crystal; space group; method; electrons per atom (filled shells, Ba 5p); band centre from the Fermi level (filled shells, Ba 5p) [eV]; electrons per atom (filled shells, Cu 3d); band centre from the Fermi level (filled shells, Cu 3d) [eV]; electrons per atom (filled shells, As 4s); band centre from the Fermi level (filled shells, As 4s) [eV]
CuMgBaAs2; I-4m2, no. 119; r²SCAN; 6.0; -13.48; 9.8; -2.56; 1.8; -10.43